When gaseous c-C4HF7 (name: heptafluorocyclobutane) is calculated with G0W0@ωB97X-D3(BJ)//ωB97X-D3(BJ) (remark: not checked against measurements), the binding energy of occupied level 12 (counted from the highest, with levels of like energy grouped) is 20.7 eV, the binding energy of occupied level 13 (counted from the highest, with levels of like energy grouped) is 21.2 eV, the binding energy of occupied level 14 (counted from the highest, with levels of like energy grouped) is 22.1 eV, the binding energy of occupied level 15 (counted from the highest, with levels of like energy grouped) is 23.9 eV, the binding energy of occupied level 16 (counted from the highest, with levels of like energy grouped) is 24.1 eV and the binding energy of occupied level 17 (counted from the highest, with levels of like energy grouped) is 28.8 eV.
When gaseous SiMe3(NMe2) (name: (dimethylamino)trimethylsilane (DMATMS)) is calculated with G0W0@ωB97X-D3(BJ)//ωB97X-D3(BJ) (remark: not checked against measurements), the binding energy of occupied level 12 (counted from the highest, with levels of like energy grouped) is 20.4 eV, the binding energy of occupied level 13 (counted from the highest, with levels of like energy grouped) is 21.9 eV, the binding energy of occupied level 14 (counted from the highest, with levels of like energy grouped) is 22.8 eV, the binding energy of occupied level 15 (counted from the highest, with levels of like energy grouped) is 22.9 eV and the binding energy of occupied level 16 (counted from the highest, with levels of like energy grouped) is 27.5 eV.